First-principles data

Q: What does r²SCAN give for ZrTi [Pmc21]?
A: The states at the Fermi level is 0.74 per eV per atom.